Computed values

the product complex of the gas-phase silylation Ru(CH2CHCH2)2(cod) + Si2H6 → Ru(CH2CHCH2)(SiH3)(cod) + SiH3CH2CHCH2, singlet; cod: 1,5-cyclooctadiene by ωB97X-D3(BJ) → Ru–C distance (bond broken in the reaction) 2.19 Å, Mayer bond order of the Ru–C bond broken in the reaction 1.12, internuclear distance R(Si-Si) of the bond that undergoes scission 4.77 Å, Mayer bond order of the Si-Si bond cleaved in the reaction 0.00, ruthenium–silicon distance for the bond that the reaction forms 2.42 Å, Ru-Si MBO (bond formed on reaction) 0.79
intermediate of the gas-phase protolysis RuCp2 + PH3 → Ru(PH2)Cp + CpH, singlet, whose only reacting bonds are the old Ru-C and the new Ru-P, off the path by ωB97X-D3(BJ) → Ru–C distance (bond broken in the reaction) 2.13 Å, Mayer bond order of the Ru–C bond broken in the reaction 1.80, H–P distance (bond broken in the reaction) 2.32 Å, Mayer bond order of the H–P bond broken in the reaction 0.09, ruthenium–phosphorus distance for the bond that the reaction forms 2.37 Å, Ru-P MBO (bond formed on reaction) 0.96